{"formula": "Al4PAsSb2", "sg": "#160", "case": "(11-20) face, 4.2 Å film", "xc": "DFT (PBE)", "avg. NN distance r_NN [angstrom]": 2.467, "slab thickness between the outermost nuclei [angstrom]": 3.008, "shortest interatomic distance [angstrom]": 2.307}
{"formula": "niobium disulphide", "sg": "#141", "case": "(001) face, 9.5 Å film", "xc": "DFT (PBEsol)", "avg. NN distance r_NN [angstrom]": 2.386, "slab thickness between the outermost nuclei [angstrom]": 7.486, "shortest interatomic distance [angstrom]": 2.315}
{"formula": "orthorhombic magnesium germanium nitride", "case": "(100) face, 8.2 Å film", "xc": "DFT-LDA", "avg. NN distance r_NN [angstrom]": 1.837, "slab thickness between the outermost nuclei [angstrom]": 6.543, "shortest interatomic distance [angstrom]": 1.746}
{"formula": "FeB-type titanium monosilicide", "case": "(100) face, 12.9 Å film", "xc": "DFT (PBEsol)", "avg. NN distance r_NN [angstrom]": 2.448, "slab thickness between the outermost nuclei [angstrom]": 11.29, "shortest interatomic distance [angstrom]": 2.365}